Crystal, Symmetry, Theory, Elastic Debye temperature [K]
monoclinic Ba3Pd2Cu2, C2/m, GGA-PBEsol, 176.2
monoclinic Sr2Ag2Zn, C2/m, r²SCAN, 185.5
orthorhombic NaB6C, Amm2, r²SCAN, 1376
monoclinic Ti2IrSi2, C2/m, GGA-PBEsol, 455.7